Calculated properties

Crystal & Symmetry & Case & Method & Remark & Result \\
\hline
W3TiN6 & P63/mcm, hexagonal & - & r²SCAN & - & visible light transmittance of a film 10 nm thick 42 %; LSPR quality factor −ε′/ε″ (λ = 633 nm) 0.00; reflectance at 633 nm 33 %; difference in %R between polarizations (λ = 633 nm) 16 points; avg. imaginary dielectric constant from band-to-band transitions (800–2500 nm) 9.7; mean absorption cross section per unit volume of a small sphere in water at wavelengths from 700 to 1350 nm 4.8 μm² per μm³ \\
PbSrBa2Te4 & Pmma, orthorhombic & temperature: 600, bands: hse06, doping: 21 & Boltzmann transport at a constant relaxation time (r²SCAN's bands fitted to HSE06's, with spin-orbit coupling) & - & Seebeck coefficient at 600 K and an electron concentration of 10²¹ cm⁻³ in the constant relaxation time approximation -33 μV K⁻¹; m*_cond (n-type, n = 10²¹ cm⁻³, T = 600 K) 0.37 m₀; Nv*K* at 600 K for an electron density of 10²¹ cm⁻³ 1.8; peak thermoelectric power factor (PF) for electrons at 600 K with a constant relaxation time of 10 fs 49.5 μW/(cm K²); n-type PF_max (best axis, 600 K, τ = 10 fs) 143.8 μW/(cm K²); n-type power factor anisotropy at 600 K (best-axis peak over worst-axis value at the same doping) 90.9 \\
CoBe3Se4 & P-43m, cubic & temperature: 300 & r²SCAN & without scattering by spins & largest principal value of the r2SCAN BTE lattice thermal conductivity tensor at 300 K 39.10 W/mK; r2SCAN-BTE orientationally averaged lattice thermal conductivity at 300 K in the isotopically pure limit 46.46 W/mK; phononic thermal conductivity κph parallel to the crystallographic a axis at 300 K from the BTE at the r2SCAN level 39.10 W/mK; κL along b at 300 K (r2SCAN, phonon BTE) 39.10 W/mK; lattice contribution to the c-axis thermal conductivity at 300 K from Boltzmann transport theory at the r2SCAN level 39.10 W/mK \\
Re2WN & P3m1, trigonal & - & r²SCAN & - & incompressibility 393 GPa \\
BiCs3Te3(10-1) surface & C2/c, monoclinic & - & r²SCAN+rVV10 & - & surface energy per unit area 0.23 J/m² \\
AlGaSb2 & P-4m2, tetragonal & - & r²SCAN & - & calculated Eg 0.73 eV \\
Ti4LaCa3N8 & Cmm2, orthorhombic & - & r²SCAN & - & mass density 4.35 g/cm3; energy relative to the most stable decomposition products 11 meV per atom; cohesive energy Ec 5.85 eV atom⁻¹; electronic density of states at the Fermi level N(EF) 0.16 per eV per atom \\
CuMoO2 & R-3m & temperature: 300, mass of: Cu, mass: 23.0 & Boltzmann equation in r²SCAN+U, with Cu's mass set to 23 & without scattering by spins & κ_lat,b(300 K) from r²SCAN+U BTE calculations with the mass of one atomic species changed 22.01 W/mK; lattice thermal conductivity along the c axis at 300 K (BTE, r2SCAN+U, one element's mass altered) 29.32 W/mK \\
Mg4P6N12Te & P1, triclinic & - & r²SCAN & - & mean atomic volume 12.7 A^3/atom \\
Cu3Sn2Sb & P63/mmc & - & r²SCAN & - & mass density 8.07 g/cm3; energy relative to the most stable decomposition products 22 meV per atom; cohesive energy Ec 3.44 eV atom⁻¹; electronic density of states at the Fermi level N(EF) 0.37 per eV per atom \\
AlFe4Si3 & Im-3m, cubic & - & r²SCAN & - & mean atomic volume 10.4 A^3/atom \\
As2SO8 & Cc, monoclinic & - & r²SCAN+rVV10 & - & mass density 4.40 g/cm3; energy relative to the most stable decomposition products 55 meV per atom; cohesive energy Ec 4.08 eV atom⁻¹ \\